Computed values

Vanadium (V, which isn't a vacancy) on Hf's site in monoclinic HfO2 in P21/c (charge -2, spin 3/2, about C1 symmetry, nucleus: O with 3 Hf at 2.07 to 2.12 Å, 2.67 Å from the atom with the most spin) was studied in PBEsol on HSE06 geometries, where its isotropic ¹⁷O HFCC equals -7.67 MHz, its uniaxial hyperfine constant b of the oxygen-17 nucleus (A∥ = a + 2b) equals -1.03 MHz, its ¹⁷O NQCC equals 1.65 MHz and its Voronoi spin population of the atom equals 0.035 electrons.